{"compound": "Ti(CH2)Cl3 adsorbed on Al-terminated Al3Ti(110)", "method": "rev-vdW-DF2", "remark": "some starts fell apart, so it may be short-lived", "smallest bond length between Ti of the adsorbate and Al of the surface [Å]": 2.71, "nearest-neighbor distance from adsorbate Ti to surface Ti [Å]": 2.74, "smallest bond length between C of the adsorbate and Al of the surface [Å]": 2.00, "smallest bond length between Cl of the adsorbate and Al of the surface [Å]": 2.33, "titanium–carbon bond length in the adsorbate [Å]": 2.46, "carbon–hydrogen bond length in the adsorbate [Å]": 1.10}
{"compound": "Ti(C2H4)CpCl2 adsorbed on Al-terminated γ-TiAl(110)", "method": "rev-vdW-DF2", "smallest bond length between Ti of the adsorbate and Al of the surface [Å]": 2.69, "nearest-neighbor distance from adsorbate Ti to surface Ti [Å]": 2.85, "smallest bond length between C of the adsorbate and Al of the surface [Å]": 2.29, "smallest bond length between Cl of the adsorbate and Al of the surface [Å]": 2.28, "maximum Ti-C bond length within the adsorbate [Å]": 2.67, "maximum C–C bond distance in the adsorbate [Å]": 1.46}
{"compound": "TiCl4 adsorbed on bare Al(111)", "system": "coverage 0.91 per nm², intact", "method": "vdW-DF2", "shortest Ti_ads–Al_surf bond distance [Å]": 2.83}